We ran r²SCAN+U+rVV10 on BaCoTeO6 (P312) and found that its density is 5.44 g/cm3 and its E_compound − E_competing phases is 5 meV per atom.

When HfMnAs (Pnma) is calculated with r²SCAN, the density is 10.71 g/cm3, the E_compound − E_competing phases is 5 meV per atom, the E_coh is 4.92 eV/atom and the density of states at the Fermi energy is 0.56 per eV per atom.

When Mg2ZrN2 (P-3m1) is calculated with rev-vdW-DF2, the density is 4.08 g/cm3, the E_compound − E_competing phases is 81 meV per atom and the density of states at the Fermi energy is 0.25 per eV per atom.

We ran r²SCAN on Fe8Si (C2/m) and found that its density is 7.59 g/cm3, its E_compound − E_competing phases is -1 meV per atom, its E_coh is 4.78 eV/atom and its density of states at the Fermi energy is 0.41 per eV per atom.

When Fe9O10 (P-1) is calculated with r²SCAN+U, the density is 5.55 g/cm3 and the E_compound − E_competing phases is 42 meV per atom.

We ran r²SCAN on MgGaAlTe4 (I-4) and found that its density is 4.57 g/cm3, its E_compound − E_competing phases is 1 meV per atom and its E_coh is 3.12 eV/atom.

When MnNi3Ga (I4/m) is calculated with r²SCAN, the density is 8.62 g/cm3, the E_coh is 4.32 eV/atom and the density of states at the Fermi energy is 0.469 per eV per atom.

We ran r²SCAN on CuAsS2 (Pnma) and found that its density is 4.31 g/cm3, its E_compound − E_competing phases is 56 meV per atom and its E_coh is 3.39 eV/atom.

When LaTaN3 (C2/m) is calculated with r²SCAN, the density is 8.11 g/cm3, the E_compound − E_competing phases is 89 meV per atom and the E_coh is 6.59 eV/atom.

We ran r²SCAN+rVV10 on laitakarite (Bi4Se3) (R-3m) and found that its density is 8.28 g/cm3, its E_compound − E_competing phases is 5 meV per atom, its E_coh is 2.90 eV/atom and its density of states at the Fermi energy is 0.046 per eV per atom.

When Mg2HgCdS4 (I-42m) is calculated with r²SCAN, the density is 4.22 g/cm3, the E_compound − E_competing phases is 27 meV per atom and the E_coh is 3.17 eV/atom.

When ullmannite-type PdSbTe is calculated with r²SCAN+rVV10, the density is 8.31 g/cm3, the E_compound − E_competing phases is -33 meV per atom, the E_coh is 3.63 eV/atom and the density of states at the Fermi energy is 0.43 per eV per atom.

We ran r²SCAN+rVV10 on Bi2SnTe4 (R-3m) and found that its density is 7.29 g/cm3, its E_compound − E_competing phases is 0 meV per atom and its E_coh is 2.93 eV/atom. In experiments on it, the density is 7.49 g/cm³ (trigonal, calculated from lattice parameters).

We ran r²SCAN+rVV10 on NaNbSe2 (P63/mmc) and found that its density is 5.64 g/cm3, its E_compound − E_competing phases is -41 meV per atom and its E_coh is 4.53 eV/atom.

When Tm12Fe3In2 (I4/mmm) is calculated with r²SCAN, the density is 9.29 g/cm3, the E_compound − E_competing phases is 7 meV per atom and the density of states at the Fermi energy is 0.45 per eV per atom.

We ran r²SCAN on LiSrCd4 (P6/mmm) and found that its density is 5.89 g/cm3, its E_compound − E_competing phases is 20 meV per atom, its E_coh is 1.56 eV/atom and its density of states at the Fermi energy is 0.40 per eV per atom.